According to HSE06, a Nb-on-Hf substitution complexed with an In-on-Hf substitution in monoclinic HfO2 (charge -1, spin 1/2, about C1 symmetry, nucleus: Nb with 7 O at 1.94 to 2.27 Å, part of the defect and with the most spin) (remark: transition-metal guests' couplings missed their lab check; the orbital term is left out, and may be large) has an anisotropic hyperfine constant b of ⁹³Nb (A∥ = a + 2b) of 111 MHz.
At the HSE06 level, Nb on Al's site in alpha-Al2O3 in R-3c (charge -1, spin 3/2, about C3 symmetry, nucleus: Nb with 6 O at 2.11 to 2.16 Å, part of the defect and with the most spin) (remark: transition-metal guests' couplings missed their lab check; the orbital term is left out, and may be large) shows an anisotropic hyperfine constant b of ⁹³Nb (A∥ = a + 2b) of 0.97 MHz.
According to DD-PBE0 on HSE06 geometries, a vacancy on the O sublattice complexed with a Nb-on-Zr substitution in monoclinic ZrO2 in P21/c (charge -1, spin 1, on the O site with 4 Zr at a mean 2.21 Å, about C1 symmetry, nucleus: Nb with 6 O at 2.12 to 2.27 Å, part of the defect and with the most spin) (remark: transition-metal guests' couplings missed their lab check; the orbital term is left out, and may be large) has an anisotropic hyperfine constant b of ⁹³Nb (A∥ = a + 2b) of 23.7 MHz.